Computed values

At the DFT (r2SCAN) level, SiC: 4H-SiC with 1 N added, and 1 C and 1 Si removed, in charge state −1, structure 9d6f24 shows an energy relative to the initial configuration of -0.65 eV.
At the DFT (r2SCAN) level, YRh2Ge2 (space group I4/mmm, tetragonal) shows a calculated band gap of 0.00 eV.
At the effective-mass theory with HSE06 parameters and dopant level, in ionisation statistics level, GaP:Cd ([Cd] = 3×10¹⁶ cm⁻³, ε = +0.6%) shows a freezeout temperature of 164 K.
At the DFT (r2SCAN) level, LaThNi4 (space group F-43m, cubic) shows a volume of 16.1 A^3/atom.
According to DFT (r2SCAN), half-Heusler ZrPdGe has a volume of 19.2 A^3/atom.
According to r²SCAN+rVV10, CeSbNSe2 (space group P4/nmm, tetragonal) has a volume of 22.9 A^3/atom.
According to VASP (PBEsol with hybrid band edges), GaAs, doped with 10^19.4 cm⁻³ Be, grown at 800 °C with anion share 0.7 has a log10 p (cm^-3) of 19.40, an acceptor ionization energy of 0.0202 eV, a log₁₀ of the solute saturation concentration in cm⁻³ of 20.27 and a supersaturation Δμ of -0.356 eV.
According to DFT (r2SCAN), CaB4O7 (space group Pmn21) has a crystallographic density Dx of 3.35 g/cc, an energy relative to competing phases of 6 meV atom⁻¹ and a cohesive energy of 6.69 eV atom⁻¹.
According to DFT (PBE), FeCo3Ni2 (space group Pmm2, orthorhombic) has an E_form of -0.01 eV atom⁻¹.
At the DFT (r2SCAN) level, TiCuAl3 (space group P4/mmm) shows a volume of 14.9 A^3/atom.
According to hybrid DFT (HSE06), AuInCl6 (space group C2, monoclinic) has a calculated band gap of 2.39 eV.
According to r²SCAN+rVV10, ZnBeO2 (space group Pna21, orthorhombic) has an E_form of -2.32 eV atom⁻¹.